Formula, System, Method, Result
reactant complex of the gas-phase ligand exchange Sb(N(CH3)2)3 + SiH2Cl2 → Sb(N(CH3)2)2Cl + SiH2ClN(CH3)2, singlet, ωB97X-D3(BJ), Si-N distance (bond that the reaction forms) 2.12 Å; Si-N Mayer bond order (bond that the reaction forms) 0.49
third transition state in the aqueous cleavage of the Si-N bond of Si(NHSiH3)2(NH2)-NHSiH3 (a cluster model of silicon nitride) by HF2⁻ with NH4⁺, "3 further explicit waters, etchant at 1 mol/L, its parts already together, associative path; at this point: H transfer", B3LYP-D4/C-PCM, Si-N distance (bond to the leaving group) 1.999 Å; magnitude of the imaginary frequency 1062 cm-1
second activated complex in the rupture of the Si–N bond of SiF3–NHSiH3 (a cluster mimicking silicon nitride) by OH⁻ in aqueous medium, "1 further explicit water, etchant at 1 mol/L, associative path; at this point: Si-N breaks and 2 H transfers", B3LYP-D4/C-PCM, Si-N distance (bond to the leaving group) 1.933 Å; magnitude of the imaginary frequency 522 cm-1
the third transition state in the aqueous cleavage of the Si-N bond of Si(NH2)(OH)2-N(SiH3)2 (a cluster model of silicon nitride) by H2PO4⁻, "3 further explicit waters, etchant at 1 mol/L, associative path; at this point: Si-N breaks", B3LYP-D4/C-PCM, Si-N distance (bond to the leaving group) 2.437 Å; magnitude of the imaginary frequency 169 cm-1
first activated complex formed when an aqueous H2F3⁻ ion breaks the silicon–nitrogen bond of the SiCN model compound Si(CH3)(NH2)2-NHSiH3, "3 further explicit waters, etchant at 1 mol/L, associative path; at this point: Si-F forms", B3LYP-D4/C-PCM, Si-N distance (bond to the leaving group) 1.714 Å; magnitude of the imaginary frequency 110 cm-1; Si-F distance (forming bond) 2.327 Å; angle between the forming bond and the bond to the leaving group 78 degrees
initial TS of Si-N bond breaking in Si(NH2)F2-N(SiH3)2 (silicon nitride cluster model) by OH⁻ in the presence of N(CH3)4⁺ in aqueous solution, "3 further explicit waters, etchant at 1 mol/L, its parts already together, associative path; at this point: Si-O forms and H transfer", B3LYP-D4/C-PCM, Si-N distance (bond to the leaving group) 1.708 Å; magnitude of the imaginary frequency 35 cm-1; Si-O distance (forming bond) 2.927 Å; angle between the forming bond and the bond to the leaving group 80 degrees
Si(NHSiH3)2(NH2)-NH2 cluster (model of silicon nitride) at the second transition state of aqueous Si-N cleavage by HF2⁻ with NH4⁺, "3 further explicit waters, etchant at 1 mol/L, its parts already together, associative path; at this point: Si-N breaks", B3LYP-D4/C-PCM, Si-N distance (bond to the leaving group) 2.655 Å; magnitude of the imaginary frequency 116 cm-1
sixth transition state in the aqueous cleavage of the Si-N bond of Si(NH2)2(OH)-NHSiH3 (a cluster model of silicon nitride) by HF with acetic acid, "3 further explicit waters, etchant at 1 mol/L, its parts already together, associative path; at this point: Si-N breaks", B3LYP-D4/C-PCM, Si-N distance (bond to the leaving group) 2.683 Å; magnitude of the imaginary frequency 87 cm-1
first intermediate in the aqueous cleavage of the Si-N bond of Si(OH)3-N(SiH3)2 (a cluster model of silicon nitride) by H2O2 (keeping its O-O bond), "3 further explicit waters, etchant at 1 mol/L, associative path; at this point: adduct", B3LYP-D4/C-PCM, Si-N distance (bond to the leaving group) 1.762 Å
the second transition state in the aqueous cleavage of the Si-N bond of Si(NHSiH3)2(OH)-NHSiH3 (a cluster model of silicon nitride) by F⁻ with NH4⁺, "3 further explicit waters, etchant at 1 mol/L, its parts already together, associative path; at this point: H transfer", B3LYP-D4/C-PCM, Si-N distance (bond to the leaving group) 1.828 Å; magnitude of the imaginary frequency 988 cm-1
the second transition state in the aqueous cleavage of the Si-N bond of Si(CH3)(OH)2-NHSiH3 (a cluster model of SiCN) by HF2⁻ with NH4⁺, "3 further explicit waters, etchant at 1 mol/L, its parts already together, associative path; at this point: H transfer", B3LYP-D4/C-PCM, Si-N distance (bond to the leaving group) 1.818 Å; magnitude of the imaginary frequency 837 cm-1
transition state of the gas-phase protolysis Si(CH3)3(N(CH3)2) + CH3CH2OH → Si(CH3)3(OCH2CH3) + HN(CH3)2, singlet path, ωB97X-D3(BJ), Si-N distance (breaking bond) 1.88 Å; Si-N Mayer bond order (breaking bond) 0.77; H-O distance (breaking bond) 1.37 Å; H-O Mayer bond order (breaking bond) 0.33; Si-O distance (forming bond) 2.27 Å; Si-O Mayer bond order (forming bond) 0.38